K2TbErTe4 [P2/m, monoclinic] by r²SCAN+rVV10 => closest Er–Te contact distance 3.07 angstrom, closest Tb–Te contact distance 3.09 angstrom, closest K–Te contact distance 3.46 angstrom
antimony trifluoride (SbF3) [Ama2, orthorhombic] by r²SCAN+rVV10 => closest Sb–F contact distance 1.97 angstrom
Cs2K5O2Cl3 [I4/mmm, tetragonal] by r²SCAN+rVV10 => closest K–O contact distance 2.56 angstrom, closest Cs–O contact distance 2.68 angstrom, closest K–Cl contact distance 3.32 angstrom
Bi7Ti4TaO21 [C2, monoclinic] by DFT (r2SCAN) => closest Ti–O contact distance 1.76 angstrom, closest Ta–O contact distance 1.86 angstrom, closest Bi–O contact distance 2.18 angstrom